Task: estimate the RPBE+D3 result for Sb substituting for S in S in P3221 (1 in 27).
Answer: computed maximum gap around the Fermi energy 0.901 eV and computed HOMO-LUMO energy gap ΔE_HL 0.799 eV
Experiment gives undoped S (orthorhombic, Fddd) a band gap of 2.6 eV.

Task: estimate the HSE06 result for CsCaH3 in R-3m (under -1% of biaxial strain in the (111) plane (on the ordered crystal's own axes)).
Answer: computed maximum gap around the Fermi energy 4.146 eV and computed HOMO-LUMO energy gap ΔE_HL 4.146 eV